Computed values

Within optB88-vdW//r2SCAN+rVV10, the reaction O-H* + HfCl4 → O-HfCl3* + HCl at a full inhibitor layer of butanoic acid (bound by nPrCOOH + OH* → C4H7O2* + H2O; 3.4 per nm²) on amorphous SiO2 with 4.1 OH/nm² (cell footprint 1.45 nm²) (remark: not checked against measurements; from a constrained structure, not a true saddle; one patch of a glass that a learned potential made; the slab has a lower form) is found to have a transition-state energy referenced to the reactants at infinite separation of 0.36 eV, an Ea from the adsorbed state of 2.03 eV and a transition-state energy difference between the inhibited and uninhibited surfaces (inhibited − uninhibited, each at its best site) of 1.05 eV.